Computed values

| Crystal | Symmetry | Theory | Remark | Excess enthalpy over a mechanical mixture of R-3m KLaTe2 and R-3m KYTe2 [meV/atom] |
|---|---|---|---|---|
| K3LaY2Te6 | #12 | HSEsol | doubtful: it includes the strain energy of another functional's geometry | 4.204 |